First-principles data

| Formula | Space group | System | Theory | Remark | Result |
|---|---|---|---|---|---|
| tetragonal (P42/nmc) Hf0.25Zr0.75O2 with Sc on 6.25% of the cation sites and compensating vacancies on 1.56% of the O sites | - | stress-free, one quasi-random Zr23Hf7Sc2O63 cell | DFT-HSE06 | not checked against measurements | calculated band gap (counting any defect levels) 5.69 eV |
| free-standing (11-20) film of 4 cation layers cut from hexagonal (P-3m1) La2O3 | - | pristine surface, indexed using lattice parameters 3.9, 3.9 and 6.1 Å | r²SCAN+rVV10 | not checked against measurements | magnitude of the lateral cation–anion polar displacement at the film's mid-thickness 0.107 angstrom; absolute value of the out-of-plane polar displacement u_OOP (cations relative to anions, slab centre) 0.000 angstrom |
| InAs:Si (F-43m, N_Si = 2.8×10²⁰ cm⁻³, 1.56% of In sites) | - | periodically arranged neutral impurities, cell dimensions from r2SCAN+rVV10 for the undoped crystal, no spin-orbit interaction | DFT-r2SCAN | not checked against measurements | free-electron density normalized to the dopant density (n/N_dop) 1 |
| H-terminated Si(100)-(2×1), one H per surface dimer atom | - | reaction Si(nPr)(OMe)3 → Si(nPr)(OMe)2* + OMe* (opening one of the surface's Si-Si bonds; Si(nPr)(OMe)3 = trimethoxy(propyl)silane), 1.18 nm² periodic slab model | rev-vdW-DF2//r²SCAN+rVV10 | r2SCAN+rVV10 missed its lab check on barriers | activation barrier relative to the adsorbed state 1.61 eV; ETS relative to the separated reactants 1.10 eV |
| the gas-phase dissociation TiCp(OMe)2 → TiCp(OMe) + OCH3 | - | - | r²SCAN-D4//ωB97X-D3(BJ) | not checked against measurements | bond strength (BDE, 0 K) 4.38 eV |
| Ge–Si bond cleavage in Ge(SiH₃)(OH)₂-SiH₃ (a cluster model of SiGe) by HF₂⁻ in aqueous solution | - | direct reaction in 1 M etchant without forming an adduct, 4 extra explicit solvent waters | PBE0-D3(BJ)/SMD//B3LYP-D4 | this method missed its lab check | complexation free energy at 25 °C (reactant complex minus separated reactants) 8.6 kJ mol⁻¹; free energy of activation for step 1 (Ge-Si bond rupture with Ge-F bond formation) relative to the separate reactants at 25 °C 130.1 kJ mol⁻¹; Gibbs energy with respect to the infinitely separated reactants of the intermediate with the bond cleaved and a new group attached to the centre at 25 °C 118.0 kJ mol⁻¹; Gibbs free energy change from the isolated reactants to the second transition state (involving 2 H transfers) at 25 °C 126.2 kJ mol⁻¹; Gibbs energy ΔG of the post-reactive complex relative to the reactants at infinite separation (25 °C) -0.7 kJ mol⁻¹ |
| gas-phase dissociation MoF5(NHtBu) → MoF5 + NHtBu | - | - | B2GP-PLYP-D3(BJ)//ωB97X-D3(BJ) | not checked against measurements | bond strength (BDE, 0 K) 2.48 eV |
| CH₃CH₂CH₃* on Si-terminated PtSi(011) (setting with b < a < c) | - | - | optB88-vdW//rev-vdW-DF2 | the same calculation in rev-vdW-DF2 missed its lab check | Ead (negative = bound) -0.40 eV; formation energy with CH₄(g) and H₂(g) as reference states 0.93 eV |
| amorphous In-Ga-Zn-O (In:Ga:Zn = 2:1:1) | - | O atom (bonded to 3 In and 1 Zn at 1.96 to 2.31 Å), sample 6, generated by quenching, no defect introduced | LAK on r²SCAN geometries | such values missed their lab check; a learned potential made the glass | ¹⁷O C_Q 0.82 MHz |
| pristine Ir(111) | - | Si atom (bonded to 2 N and 2 C) of intact adsorbed SiMe2(NMe2)2, surface coverage 0.98 nm⁻² | RPBE ΔSCF on r²SCAN+rVV10 geometries | not checked against measurements; the hole is probably overscreened in this small cell | core-level Si 2p3/2 binding-energy shift (relative to Si bonded to 2 N and 2 C in gaseous SiMe2(NMe2)2, after adding the adsorbate-free surface's work function) 1.25 eV |
| pristine Si-terminated (001) surface of C11b MoSi₂ | - | surface termination: first layer 1.29 Å above second layer ((Mo)), primitive in-plane cell | DFT-r2SCAN | - | surface interlayer relaxation Δd12/d0 (negative for contraction) -6.2 % |
| AlCl3 | C2/m | - | optB88-vdW//rev-vdW-DF2 | not checked against measurements | enthalpy of formation at 298 K from solid Al and Cl₂ gas at 1 bar (harmonic approximation) -1.784 eV atom⁻¹ |
| RhOF₂⁻(g) → RhF₂⁻(g) + O(g) | - | - | ωB97M-V//ωB97X-D3(BJ) | not checked against measurements | dissociation energy at 0 K 3.56 eV |
| Al | Fm-3m | P on Al's site, 108-site supercell | DFT-r2SCAN | not checked against measurements | stabilisation energy ΔE with respect to interstitial phosphorus (any substituted host atom moved to the bulk) 1.89 eV |
| c-BN | - | point defect O_N, most stable configuration of each charge state | DFT-HSE06 | not checked against measurements | Fermi level above EV at which the stable charge state changes between +1 and -1, for a hydrostatic volume change of -1.5% 5.528 eV; Fermi level above EV at which the stable charge state changes between +1 and -1, for a hydrostatic volume change of +1.5% 5.370 eV; charge transition level ε(+1/-1) relative to the VBM at -2% biaxial strain in the (001) plane, most favorable defect orientation 5.461 eV; charge transition level ε(+1/-1) relative to the VBM at +2% biaxial strain in the (001) plane, most favorable defect orientation 5.076 eV; CTL (+1/-1) from the valence band edge at -1% strain, [110] uniaxial loading, most favourable orientation 5.394 eV; CTL (+1/-1) from the valence band edge at +1% strain, [110] uniaxial loading, most favourable orientation 5.335 eV |
| amorphous oxide of In and Ga in the atomic ratio 2:1 | - | O atom (bonded to 2 In and 1 Ga at 1.84 to 2.28 Å), sample 1, generated by quenching, no defect introduced | DFT-r2SCAN | such values missed their lab check; a learned potential made the glass | ¹⁷O C_Q 4.00 MHz; ηQ 0.31 |
| gas-phase reaction Al(CH3)2I → Al(CH3)I + CH3 | - | - | RPBE//PBE0-D3(BJ) | not checked against measurements | enthalpy of reaction at 298 K 298.6 kJ mol⁻¹ |
| gas-phase ion-pair formation e⁻ + ZrCp2Me2 → ZrCp2Me⁺ + CH3⁻ + e⁻ | - | - | r²SCAN-D4//ωB97X-D3(BJ) | not checked against measurements | minimum energy thermochemically required for the reaction at 0 K 8.30 eV |
| graphite(0001) | - | one impact of a neutral 56 eV Ar atom, incident along the normal, aimed at a point 0.1 Å from the highest C atom, on a line that passes 0.10 Å from C at the top and 1.36 Å from C at the top, slab at 0 K | r²SCAN molecular dynamics | the total energy wasn't well conserved; the whole top sheet rose, which only so small a cell allows; one trajectory, not a mean | final KE of the retained atoms (t = 416 fs) 15.53 eV; end-of-run PE gain (after 416 fs) 15.79 eV; time-integrated power lost through damping to the surrounding solid at the end of the 416 fs trajectory 19.99 eV |
| pristine (0001) face of the α polymorph of Al₂O₃ | - | ordered monolayer of the phosphonic acid C2H7O3P (R-PO(OH)2 → RPO3H* + H*, R = ethyl, H* on a surface anion) | optB88-vdW on rev-vdW-DF2 geometries | this kind of calculation missed its lab check; at one density or more, protons moved, so the layer isn't quite the equation's product; at one density or more, includes a rearrangement of the surface | optimal packing density among 2.56, 3.41 and 5.11 (lowest energy per molecule) 2.56 molecules/nm² |
| organosilicate glass (SiCOH) with CH3/Si = 1/3 (Si₃₀C₁₀O₅₅H₃₀ model) | - | one HCl molecule, deepest energy well in a single cell, centered 2.85 Å from the closest atom of the undisturbed matrix, with a closest contact of 1.98 Å between H and O | rev-vdW-DF2 on r²SCAN+rVV10 geometries | not checked against measurements; the glass is a bond-switching model | gas insertion energy E_ins (w.r.t. the free gas, negative for binding) -0.42 eV |
| gaseous HfCl(NMe2)3 | - | name: chlorotris(dimethylamido)hafnium | r²SCAN-D4//ωB97X-D3(BJ) | not checked against measurements | vertical ionisation energy (VIE) 7.49 eV; AIE 7.12 eV |
| Ru at the Σ9 (111)/(-1-15)[1-10] asymmetric tilt grain boundary in fcc Cu | - | one solute atom per 1.00 nm² | RPBE | only its sign in r2SCAN was checked against measurements | effect of solute on work of separation, per solute atom, Rice-Wang (positive = cohesion-enhancing, negative = embrittling), without solute rearrangement to other surface sites 0.44 eV |
| N on O's site in amorphous In-Ga-Zn oxide (In:Ga:Zn = 1:4:1) | - | at an O site originally bonded to Ga at 1.81 Å, Ga at 1.93 Å, Ga at 1.94 Å | HSE06 (relaxed in HSE06) | a learned potential made the glass; not checked against measurements, and a related check on crystals missed; the RPA puts such levels lower in energy; one site in one model; includes a lasting rearrangement of the glass | (-/+) charge transition level below the CBM 1.43 eV |